DFT results

The (010) surface of CsBa₂PtAu₂ [No. 63] was studied in PBE, where its surface formation energy equals 0.0 J m⁻².
The (0001) surface of MgSnI₄ [No. 164] was studied in r2SCAN+rVV10, where its surface formation energy equals 0.1 J m⁻².
The (311) surface of RbBaPt₄ [No. 216] was studied in PBE, where its surface formation energy equals 0.8 J m⁻².
Within r2SCAN, the (130) surface of BaNiSi₂ [No. 63] (non-spin-polarized) is found to have a surface formation energy of 0.5 J m⁻².
Within r2SCAN, the (100) surface of YNiSb [F-43m] (no spin) is found to have a surface formation energy of 1.3 J m⁻².
The (101̄2) surface of BaAuGe [No. 194] was studied in PBE, where its surface formation energy equals 0.5 J m⁻².
The (100) surface of BiRhTe [No. 198] was studied in r2SCAN+rVV10, where its surface formation energy equals 1.0 J m⁻².
The (101̄) surface of LaRh₃B₂ [No. 12] was studied in r2SCAN, where its surface formation energy equals 1.4 J m⁻².